Calculated properties

rev-vdW-DF2 gives adsorbed Al(CH3)2Cl on IrAl(110) (mixed Al/Ir termination, PF3 precoverage 2.9 nm⁻²) (supercell area of 1.02 nm²) (remark: a bond is so stretched that an adsorbate may be little more than its pieces; it may split as it lands) a shortest bond from adsorbate Al to surface Ir of 2.45 Å, a shortest bond from adsorbate Al to surface Al of 2.91 Å, a shortest bond from adsorbate C to surface Ir of 2.21 Å, a shortest bond from adsorbate Cl to surface Al of 2.59 Å, a Al-C bond length within the adsorbate of 1.96 Å and a Al-Cl bond length within the adsorbate of 2.25 Å.